Simulation summary

decomposition of adsorbed W(CH3)2(CH) to adsorbed W(CH3)2 and adsorbed CH on the W(110) surface by harmonic transition-state theory on rev-vdW-DF2 (remark: this method missed its lab check on barriers; the saddle has no imaginary mode on a rigid slab; the barrier may be too low, as DFT didn't follow the whole path) => log10 of the forward rate constant in s⁻¹ (200 °C) 7.7, log10 of the forward rate constant in s⁻¹ (300 °C) 8.5, log10 of the forward rate constant in s⁻¹ (400 °C) 9.1, log10 of the backward rate constant in s⁻¹ (300 °C, per site at unit coverages) 5.3